Computed values

Within r2SCAN+rVV10, Ni(Au) in Ti2VAu in P4/mmm, tetragonal (site fraction 1/8) is found to have a substitutional energy of 0.57 eV.
MgNi2Al in Fm-3m, cubic was studied in mBEEF, where its D(E) averaged from about 0.2 eV below to about 0.2 eV above EF equals 0.558 states/eV per atom and its Fermi velocity averaged over the Fermi surface equals 5.844 10⁵ m/s.
The (11-20) surface plane of LaNiSb in P63/mmc, hexagonal (8.7 Å thick film) was studied in r²SCAN, where its surface energy per unit area equals 1.13 J/m2.
Neutral S(Cu) in BaCu3S3 in R-3, rhombohedral (28-atom simulation cell, with respect to the elemental phases) was studied in PET-OMAD-S (machine-learned potential), where its formation energy equals 1.64 eV.
Within PBEsol, Li(Pd) in ordered TiPdNiIn0.5Al0.5 in P-4m2, tetragonal (site fraction 1/8) is found to have a D(E) averaged from about 0.4 eV below to about 0.4 eV above EF of 0.740 states/eV per atom.
Re substituting for Sb (5-fold site) in stibnite Sb2S3 in Pnma (1 in 16) was studied in r2SCAN+rVV10, where its calculated largest eigenvalue gap in the neighborhood of the Fermi level equals 0.257 eV and its calculated electronic gap between occupied and empty levels equals 0.257 eV. Experiment gives undoped Sb2S3 (Pnma) a band gap of 1.78 eV (direct).
Rh8In in I4/mmm was studied in PBEsol, where its single-crystal elastic constant C33 equals 392.6 GPa, its single-crystal elastic constant C44 equals 147.0 GPa, its ν (Hill average) equals 0.294, its polycrystalline longitudinal elastic wave velocity vl equals 5.842 km/s, its S-wave velocity of the polycrystalline material equals 3.153 km/s and its Debye temperature (elastic) equals 433.3 K.
Within HSE06, neutral Si(Mn) (next to 10 Mn and 2 Si) in Mn5Si in P-62m, hexagonal (36-atom supercell) is found to have a D(E) averaged from about 0.4 eV below to about 0.4 eV above EF of 0.451 states/eV per atom.
SnSi4C3Ge2 in Imm2 was studied in optB88-vdW, where its D(E) averaged from about 0.2 eV below to about 0.2 eV above EF equals 0.158 states/eV per atom.
Li2TlI3 in P-4m2 was studied in PBEsol, where its mean atomic volume equals 32.9 Å^3/atom.
Hf substituting for Ta (site 2 of 3) in Ta6NbN7 in Pm (1 in 12) was studied in r²SCAN (remark: doubtful), where its substitutional energy equals -0.18 eV.
Within MACE-MPA-0 (machine-learned potential), Cu substituting for Pd (next to 8 Pd and 4 Te) in Pd5Au2Te in C2/m (1 in 20) is found to have a substitutional energy of 0.00 eV.
Within r²SCAN, a film with its surfaces parallel to the (010) planes of Sc5HfZn6 (film thickness ~14 Å, {110}-oriented with respect to the parent cubic axes, Lu in place of the outermost Sc) is found to have a calculated energy band gap of 0.00 eV.
Neutral As(Ga) (next to 2 As and 2 Sb) in ordered Ga0.25Al0.75As0.625Sb0.375 in Cm, monoclinic (32-atom supercell) was studied in r²SCAN, where its M_tot per cell equals 0.000 μB and its maximum atom-resolved spin moment equals 0.000 μB.
The (110) surface plane of NbW4 in C2/m, monoclinic (8.5 Å thick film) was studied in optB88-vdW, where its calculated energy band gap equals 0.00 eV.
Ba2AlGa3Se8 in Pm was studied in PBEsol, where its polycrystalline longitudinal elastic wave velocity vl equals 3.292 km/s, its S-wave velocity of the polycrystalline material equals 1.851 km/s and its Debye temperature (elastic) equals 201.3 K.
Neutral V(O) in a sheet of ReOF2 (32-atom simulation cell, with respect to the elemental phases) was studied in SevenNet-0 (machine-learned potential), where its formation energy equals 2.99 eV.
Within SCAN+rVV10, a freestanding sheet of LiZnCl3 is found to have an E_vac − E_VBM of 8.21 eV.
Neutral V(Sn) (site 2 of 2) in a sheet of HfNbSn2S8 (36-atom simulation cell, with respect to the elemental phases) was studied in r²SCAN, where its formation energy equals 3.53 eV.
Within PBEsol+DMFT, Mg substituting for Mn in AlB2-type MnB2 in P6/mmm (1 in 8) is found to have a highest long-lived on-site d-electron moment in the paramagnetic (PM) phase of 2.265 μB and a largest instantaneous d-shell moment m_inst of 2.818 μB.
Ni(Au) in body-centered cubic Au (3.12% Ni-doped) was studied in PBEsol, where its D(E) averaged from about 0.4 eV below to about 0.4 eV above EF equals 0.349 states/eV per atom.
Within r²SCAN, neutral V(O) (site 2 of 4) in ordered Hf0.5Ti0.5GeO4 in Imm2, orthorhombic (24-atom simulation cell, with respect to the elemental phases) is found to have a formation energy of 4.64 eV.
The (100) surface plane of ordered Hg0.5Zn0.5Se in Pna21, orthorhombic (14.3 Å thick film) was studied in PBEsol+D3(BJ), where its E_vac − E_VBM equals 5.49 eV.
ordered Ta0.5Nb0.5B in P4/mmm, tetragonal was studied in PET-OMat-S (machine-learned potential), where its energy of mixing ΔE_mix (reference states: TaB and NbB, both in space group Fm-3m) equals -0.476 meV atom⁻¹.